Calculated properties

DFT (r2SCAN) gives a S(Se) center (next to 2 Hf and 1 Te) in a sheet of HfTeSe4 (1 out of 24) a valence band maximum below the vacuum level of 5.84 eV.
DFT (r2SCAN) predicts that NiPt2Ir3 (P-1) has a volume per atom of 14.0 Å³ per atom.
r2SCAN+D3(BJ) gives TiHf2Se2Te4 (C2/m) an average layer-to-layer distance of 6.661 Å.
DFT (PBEsol) predicts that a (001) film of ZrTa8Nb2 (about 7 Å thick (on the ordered crystal's own axes), with V for the outermost Ta) has a mean NN distance of 2.677 Å, a thickness d from the bottommost to the topmost atom of 5.819 Å and a distance from a substituted site to the nearest host atom in the film of 2.615 Å.
DFT (PBEsol) gives an AgNiMg2(110) slab (Fm-3m) (d_slab = 4.5 Å) a DOS within ~0.2 eV of EF of 0.590 states/eV per atom.
hybrid DFT (HSE06) predicts that a Hf(Lu) center in Ga12NiLu4 (Im-3m) (1 out of 8) (remark: doubtful) has a ΔE_sub of 0.91 eV.
PBEsol+DMFT gives a Sn(Sb) center (site 2 of 4) in ZnFe3Sb8 (P2/m) (1 out of 16) a largest local d moment surviving at long times in the paramagnet of 0.740 μ_B and an instantaneous d-shell moment (maximum over sites) of 1.788 μ_B.
DFT (r2SCAN) gives a S(O) center (next to 4 Nd) in pyrochlore Sn2Nd2O7 (1 out of 28) (remark: doubtful) a ΔE_sub of 5.74 eV.